When Ti-doped m-HfO2 (P21/c), 18.8 cat% Ti (0 GPa, Hf26Ti6O64 quasirandom supercell, single configuration) is calculated with r2SCAN+rVV10, the volumetric mass density is 9.252 g/cm^3 and the effective polar phonon frequency is 335 cm⁻¹. We ran PBEsol on Cu_4/θ-TaN(0001)-Ta (clean surface, Ta-terminated) (non-reacted adsorption configuration) (remark: the same calculation in r2SCAN+rVV10 missed its lab check) and found that its energy of the heaped or upright form less the flat-lying form is 1.44 eV. When Mg_{Li} in ferroelectric LiTaO3 (R3c, rhombohedral) is calculated with HSE06 (remark: a further charge may be stable; this method missed its lab check), the most positive thermodynamically stable charge state is 1 e and the lowest value of q among the stable charge states is 0.00 e. We ran HSE06 on an O vacancy occupied by a single H atom in amorphous In-Ga-Zn-O (In:Ga:Zn = 1:1:2) (mean over 6 sites with 1 In + 1 Ga + 2 Zn around the site) (remark: a learned potential made the glass; not checked against measurements) and found that its Ea,min of the single hop from H on metal to hydroxyl, q = +1 is 1.22 eV. We ran transition-state theory on ωB97M-V//r2SCAN+rVV10 on bis(tert-butylimido)bis(dimethylamido)molybdenum adsorbed on a full inhibitor layer of trimethoxy(propyl)silane (bound by Si(nPr)(OMe)3 + H* → SiC5H13O2* + CH4O; 2.8 per nm²) on amorphous SiO2 with 4.1 OH per nm² (1.45 nm² cell) (remark: not checked against measurements; one patch of a glass that a learned potential made; the slab has a lower form; with estimated vibrations) and found that its Arrhenius E_des for intact molecular desorption at 250 °C is 0.85 eV, its log10 of the rate coefficient for molecular desorption in s⁻¹ at 150 °C is 9.6, its log10 of the rate coefficient for molecular desorption in s⁻¹ at 250 °C is 11.6 and its log10 of the rate coefficient for molecular desorption in s⁻¹ at 350 °C is 12.9. When the removal of one surface atom as NH3(g) on β-Si3N4(0001) with 6.0 NH2 and 6.0 NH per nm², after adsorbing 1.3 HCl per nm² (cell area 1.50 nm²) is calculated with RPBE//r2SCAN+rVV10 (remark: not checked against measurements; an upper bound), the E_rem, lowest value among the sites found, any ligands sourced from the surface is 0.33 eV. When a free-standing (001) slab of polar orthorhombic (Pca21) HfO2 with 6 cation layers (polar axis: c, cell: 1x2 (52 Å²), adsorbates per cell: 2 each of OH⁻ (positive face) and H⁺ (negative face), dopants per cell: 2 Sm on Hf sites (middle layers), O vacancies per cell: 1) is calculated with one-shot HSE06 on r2SCAN+rVV10 orbitals and geometries (remark: not checked against measurements; the doped film is only metastable; sensitive to the arrangement of H; the k-mesh can miss a band edge; 4f levels left out), the ionization energy I at the face with positive polarization charge is 7.38 eV, the E_vac − E_VBM at the negative polar surface is 7.76 eV, the P+ surface electron affinity is 1.99 eV, the χ (P⁻ surface) is 2.38 eV and the computed bandgap energy (counting any surface states) is 5.39 eV. When aqueous [Ta(C3H6NO3)(OH)4] (octahedral, singlet, ligand bound by 1 alcohol O and 1 carboxyl O, protonated at amine N; ligand, in any protonation state: L-serinate) is calculated with ωB97M-V/SMD//B3LYP-D4 with 12 explicit outer waters, the total IAO charge on the outer water molecules is -0.01 e. When O interstitial in 1:2:1 (In:Ga:Zn) amorphous In-Ga-Zn oxide (at a site where it rests at charge 0 as a peroxide ion, with O bonded to Zn at 2.04 Å, Zn at 2.04 Å, Zn at 2.05 Å, and O bonded to Ga at 2.01 Å, In at 2.20 Å, Fermi level at the conduction band minimum, against ½O2) is calculated with DD-PBE0 (remark: a learned potential made the glass; not checked against measurements, and a related check on crystals missed; a single hole may be bound too weakly; one site in one model), the formation energy in charge state -1 is -0.35 eV. When the reaction Ir(MeCp)(cod)(g) + 9/4 CH3OH(g) → Ir(s) + 7 C2H4(g) + 9/4 CO(g) (cod: 1,5-cyclooctadiene) is calculated with ωB97M(2) with measured sublimation enthalpies (remark: the same calculation in ωB97M-V missed its lab check), the reaction enthalpy ΔH at T = 298 K is 5.09 eV. We ran scalar-relativistic MP2 on a free pair of neutral hydrogen and lead atoms (b = 0 trajectory on the lowest electronic state found, as a function of relative translational energy) (remark: not checked against measurements) and found that its distance of closest approach at 300 eV is 0.387 angstrom, its distance of closest approach at 1000 eV is 0.2304 angstrom and its distance of closest approach at 3000 eV is 0.1341 angstrom. When a pair of neutral Sb atoms in vacuum (lowest state found, referenced to the free atoms) is calculated with scalar-relativistic ωB97M-V (remark: not checked against measurements), the energy relative to the separated atoms at R = 1.4 Å is 54.14 eV, the energy relative to the separated atoms at R = 1.5 Å is 35.61 eV, the energy relative to the separated atoms at R = 1.6 Å is 22.99 eV, the energy relative to the separated atoms at R = 1.8 Å is 8.221 eV, the energy relative to the separated atoms at R = 2 Å is 1.263 eV and the energy relative to the separated atoms at R = 2.2 Å is -1.661 eV. When layered hexagonal (held flat) AlN with B on 8.33% of the cation sites, with the dopants filling adjacent basal planes in turn (stress-free, Al44B4N48 cell) is calculated with PBEsol (remark: not checked against measurements), the relative energy with respect to the wurtzite phase is 255.3 meV per formula unit. We ran r2SCAN+rVV10 on Al2 cluster adsorbed on Si(111) with 1 ML H (H to top Si atom ratio of 1:1) (lowest-energy isomer identified, without surface reaction) (remark: this method missed its lab check; rests on an intact structure that is metastable against reacting with the surface) and found that its Eb/n relative to isolated adatoms (positive = attractive) is 0.50 eV, its single-atom removal energy, referenced to an isolated adatom on the surface is 1.01 eV, its excess energy per atom relative to the bulk metal is 2.41 eV and its Eb/n relative to isolated gas-phase atoms (positive = bound) is 1.32 eV. When tricarbonyl(cycloheptatriene)molybdenum adsorbed on a full inhibitor layer of ethanol (bound by EtOH → C2H5O* + ½ H2; 5.9 per nm²) on bare Mo(110) surface (supercell area of 1.54 nm²) is calculated with optB88-vdW//r2SCAN+rVV10 (remark: not checked against measurements; it binds more strongly between the inhibitors), the E_ads of the molecule (negative = bound) is -0.75 eV. We ran ωB97X-D3(BJ) on gaseous Mo(CO)5⁺ (doublet, cation of: pentacarbonylmolybdenum) and found that its shortest central atom–ligand distance d(Mo–C) is 2.010 angstrom, its largest Mo–C separation between centre and ligand is 2.119 angstrom, its narrowest C–Mo–C angle is 85 ° and its largest carbon–molybdenum–carbon bond angle is 179 °.